compound	system	method	remark	result
uncoated rutile-phase TiO$_{2}$(110)	ordered monolayer of the thiol C12H10S (R-SH → RS* + H*, R = biphenyl-4-yl, H* on a surface anion), packing density 2.61 molecules/nm², 1 per supercell	rev-vdW-DF2	this kind of calculation missed its lab check; sensitive to the slab's thickness; such tilts were far too large	cant angle of the chains from the surface normal 54 degrees
the reaction C2H2* → CHC* + H* on Ru/Si-terminated CsCl-type RuSi(110) precovered with 14.4 Si per nm²	0.97 nm² cell	r²SCAN+rVV10//rev-vdW-DF2	not checked against measurements; the surface itself rearranges; an adsorbed state may be short-lived	ΔE of reaction with adsorbates at infinite separation 0.85 eV